{"compound": "B substituting for Si at the coincidence interface of tetragonal MoSi2(110) with O-terminated α-quartz SiO2(0001)", "system": "substituting on the most open Si site, one solute atom per 1.59 nm², matched at 9:7 surface cells, rotated by 19°, SiO2 strained by 4.4% and 4%", "method": "r2SCAN meta-GGA", "remark": "not checked against measurements; an idealized interface, with no sites tried inside the SiO2; the partner has distorted", "E_seg relative to a substitutional site in bulk MoSi2 (negative if bound) [eV]": -0.09}
{"compound": "Sb substituting for Si at the (103)[010] symmetric tilt grain boundary in C11b MoSi2", "system": "one solute atom per 0.99 nm²", "method": "RPBE", "remark": "not checked against measurements", "ΔE_seg for the lowest-energy segregation site, bulk MoSi2 substitutional reference (negative = attractive) [eV]": -0.09}